DFT results

Task: estimate the DFT (PBEsol) result for the (100) surface of CsKH2F4 (I422, tetragonal) (film thickness 8.9 Å) (remark: doubtful: the cells may differ in a second way, such as a distortion that only some of them made, so their differences needn't come from the stated change).
Answer: ionization potential (IP) 7.54 eV

Task: estimate the PBE+D3 result for a sheet of Sn2S3Se (Cm, monoclinic) (3 layers thick) (remark: doubtful).
Answer: ionization potential (IP) 6.16 eV